Computed values

gas-phase ligand-exchange intermediate (reactants ReF₆ + Al(CH₃)₂Cl, products ReClF₅ + Al(CH₃)₂F), doublet intermediate bearing both the old and the new bond by ωB97X-D3(BJ) => distance between the Re and F atoms whose bond is broken in the reaction 2.07 Å, Re–F Mayer BO (bond cleaved in the reaction) 0.47, distance between the Al and Cl atoms whose bond is broken in the reaction 2.30 Å, Al–Cl Mayer BO (bond cleaved in the reaction) 0.57, r(Re–Cl) for the bond made in the reaction 2.50 Å, Mayer bond order of the Re–Cl bond formed in the reaction 0.66